Calculations on TDMAH adsorbed on clean Ti(0001) (coverage 0.84 × 10¹⁴ cm⁻², molecular state) with vdW-DF2 (remark: may include a change of the slab's magnetic state; at best metastable, as a reacted form is lower in r2SCAN+rVV10) yield a d$_{min}$(Hf_ads-Ti_surf) of 3.03 angstrom.